Calculated properties

r2SCAN gives BaCaHgP₂ (barium calcium mercury phosphide) (space group P1) (P1 configuration, 57% heteroatomic pairs) an energy difference ΔE with respect to the Cmc21 ordered configuration of 52.15 meV atom⁻¹.